DFT results

[r2SCAN+rVV10] K2VSe2S (space group P-1): splitting of the top two valence bands = 0.84 eV
[r2SCAN+rVV10] monoclinic C10H18N2O3 (space group P21, #4): splitting of the top two valence bands = 0.00 eV
[r2SCAN meta-GGA] orthorhombic Cs3Mo3NdO12 (space group Pnma, #62): splitting of the top two valence bands = 0.00 eV
[r2SCAN+rVV10] monoclinic Rb3Sc2Se6Y (space group C2/m, #12): splitting of the top two valence bands = 0.00 eV
[r2SCAN meta-GGA] Sr2PdUO6 (space group C2/m): splitting of the top two valence bands = 0.11 eV
[r2SCAN meta-GGA] monoclinic As3BrO6Pb2 (space group P21/m, #11): splitting of the top two valence bands = 0.12 eV
[r2SCAN meta-GGA] orthorhombic BeO4Rb2Si (space group Fddd, #70): splitting of the top two valence bands = 0.00 eV
[r2SCAN meta-GGA] monoclinic O12Rh2Se4Sr (space group P2/m, #10): splitting of the top two valence bands = 0.14 eV
[r2SCAN+rVV10] triclinic AlInSe2Te2Zn (space group P1, #1): splitting of the top two valence bands = 0.19 eV
[r2SCAN meta-GGA] orthorhombic GaGeLi3O5 (space group Pna21, #33): splitting of the top two valence bands = 0.00 eV
[r2SCAN meta-GGA] hexagonal CuGeNd3S7 (space group P63, #173): splitting of the top two valence bands = 0.00 eV
[r2SCAN+rVV10] tetragonal FrRb3S2 (space group P-4m2, #115): splitting of the top two valence bands = 0.06 eV